Computed values

| Compound | Space group | Case | Theory | Remark | Energy of formation [eV per atom] |
|---|---|---|---|---|---|
| Co2NiPd | P21/m | - | BEEF-vdW | doubtful: it includes the strain energy of another functional's geometry | 0.10 |
| Ce3Co2Zn2 | C2/m | - | PBEsol | - | -0.18 |
| Ni3Au3Sn2 | Pm | - | PBEsol | - | -0.08 |
| HfMo2Se8 | P-3m1 | - | MACE-MPA-0 (machine-learned potential) | doubtful: it includes the strain energy of another functional's geometry | -0.28 |
| Sr2ReRhO6 | R-3 | - | mBEEF | doubtful: it includes the strain energy of another functional's geometry | -2.10 |
| MnCo | P4/mmm | - | HSE06 | not the ground state; doubtful: it includes the strain energy of another functional's geometry | 0.91 |
| KAsF4 | Pmn21 | - | PBEsol | - | -2.29 |
| AlZnSbO | P4/nmm | - | PBEsol | - | -0.96 |
| Si4CSn3 | R3m | - | MS1 | doubtful: it includes the strain energy of another functional's geometry | 0.67 |
| Sc3CrN4 | P2/c | - | r2SCAN | not the ground state | -1.86 |
| TiAgCo2 | P4/mmm | - | mBEEF | doubtful: it relaxed to a cell whose proportions differ from the given one's by over 8% | -0.04 |
| C4H3As3 | Pc | - | LDA | doubtful: it includes the strain energy of another functional's geometry | 0.67 |
| C3H5As3O8 | Cmc21 | - | rVV10 | - | -0.60 |
| Sc4In3N7 | I4/mmm | I4/mmm order with 19% unlike pairs | HSE06 | - | -1.10 |
| NbAlF3 | Pm-3m | - | r2SCAN | - | -1.57 |
| Cr3MnSe8 | R-3m | - | LDA | doubtful: it includes the strain energy of another functional's geometry | -0.34 |
| LaCsSeTe | R3m | - | PET-OMat-S (machine-learned potential) | - | -1.65 |
| Fe5Co2Ge | I4/mmm | - | PBEsol | - | -0.03 |
| TaTiW2Si4C8 | Cm | - | PBEsol | - | 0.08 |
| ZrIr | Pmma | - | PBEsol | - | -0.80 |
| Zn3Cu3S5Se | P1 | - | HSE06 | doubtful: it includes the strain energy of another functional's geometry | -0.43 |
| Mg4S2I3Br | Cm | - | r2SCAN+D3(BJ)-ATM | - | -1.60 |
| V5RuGe2 | P-4m2 | - | r2SCAN+SOC | - | -0.48 |
| Ga4N2PAs | Cm | - | WC | doubtful: it includes the strain energy of another functional's geometry | -0.23 |
| SrMgSn2Se4 | Cmmm | - | PBEsol | - | -1.03 |
| CsRbO2 | C2/c | - | LAK | doubtful: it includes the strain energy of another functional's geometry | -1.21 |
| Ta3WO8 | I4/mmm | - | PBEsol | - | -2.18 |
| Cu2SnSeTe2 | Cmc21 | - | PBEsol | - | -0.13 |
| Sr2MnBr6 | R-3 | - | rev-vdW-DF2 | - | -1.89 |
| SnCdSSe | Pmmn | - | PBEsol | - | -0.46 |
| MgCu3 | Pmmn | - | LAK | doubtful: it includes the strain energy of another functional's geometry | -0.02 |
| ZnNi3S4 | P-43m | - | OFR2 | - | -0.32 |